DFT results

[r2SCAN] Au2P3 (#12): abs. cross section per particle volume (small sphere in water, 400–700 nm) = 8.1 μm²/μm³, abs. cross section per particle volume (small sphere in water, 700–1350 nm) = 1.9 μm²/μm³
[r2SCAN] MgPt2Y (#123): abs. cross section per particle volume (small sphere in water, 400–700 nm) = 27 μm²/μm³, abs. cross section per particle volume (small sphere in water, 700–1350 nm) = 4.4 μm²/μm³
[r2SCAN] BaCaGa2Si2 (P63/mmc): abs. cross section per particle volume (small sphere in water, 400–700 nm) = 13 μm²/μm³, abs. cross section per particle volume (small sphere in water, 700–1350 nm) = 8.2 μm²/μm³
[r2SCAN] YNi2Cu (R-3m): abs. cross section per particle volume (small sphere in water, 400–700 nm) = 18 μm²/μm³, abs. cross section per particle volume (small sphere in water, 700–1350 nm) = 4.9 μm²/μm³
[r2SCAN] La4O2Sn3Sr2 (#139): abs. cross section per particle volume (small sphere in water, 400–700 nm) = 17 μm²/μm³, abs. cross section per particle volume (small sphere in water, 700–1350 nm) = 6.6 μm²/μm³
[r2SCAN] LaYPd5Si2 (P4/mmm): abs. cross section per particle volume (small sphere in water, 400–700 nm) = 19 μm²/μm³, abs. cross section per particle volume (small sphere in water, 700–1350 nm) = 4.5 μm²/μm³
[r2SCAN+U] PrCu3Ru4O12 (Im-3): abs. cross section per particle volume (small sphere in water, 400–700 nm) = 11 μm²/μm³, abs. cross section per particle volume (small sphere in water, 700–1350 nm) = 15 μm²/μm³
[r2SCAN] LaRu (Pnma): abs. cross section per particle volume (small sphere in water, 400–700 nm) = 11 μm²/μm³, abs. cross section per particle volume (small sphere in water, 700–1350 nm) = 3.6 μm²/μm³